Computed values

We ran MACE-MPA-0 (machine-learned potential) on ZnCdGa2O5 [R3m] (2 + 2 superlattice) and found that its formation energy per atom is -1.64 eV/atom.